Simulation summary

r²SCAN+U gives O<sub>3</sub>SrV (I4/mcm) a per cent change in a-axis length for a unit-cell volume change of 1 per cent of 0.30 and a percent change in lattice parameter c per 1% change in volume of 0.41.